Simulation summary

According to ωB97M-V/SMD//B3LYP-D4, H3PO4-assisted hydrolysis of the Si–O bond in the SiO2 cluster model Si(OSiH3)(OH)F-OSiH3 in aqueous solution (3 further explicit waters, etchant at 1 mol/L, associative path) (remark: this method missed its lab check) has an electronic energy of the third intermediate (an adduct) with respect to the isolated reactants of -18.0 kJ mol⁻¹, a ΔE_el(separated reactants → TS4, Si–O scission) of -17.7 kJ mol⁻¹ and an electronic energy of the product complex relative to the isolated reactants of -37.0 kJ mol⁻¹.

According to ωB97M-V/SMD//B3LYP-D4, Si–N bond cleavage in the silicon nitride cluster model Si(NH2)3-NH2 by HF with acetic acid in aqueous solution (3 further explicit waters, etchant at 1 mol/L, its parts already together, associative path) (remark: this method missed its lab check) has an electronic energy of the third intermediate (an adduct) with respect to the isolated reactants of -125.7 kJ mol⁻¹, an electronic energy ΔE of transition state 4 (H transfer) with respect to the free reactants of -126.5 kJ mol⁻¹, an electronic energy of the fourth intermediate (an adduct) with respect to the isolated reactants of -141.1 kJ mol⁻¹, an electronic energy of the fifth transition state relative to the separated reactants (H transfer) of -125.7 kJ/mol, a fifth-intermediate (adduct) electronic energy referenced to the reactants at infinite separation of -202.4 kJ mol⁻¹ and an electronic energy of the sixth transition state relative to the separated reactants (Si-N breaks) of -150.1 kJ/mol.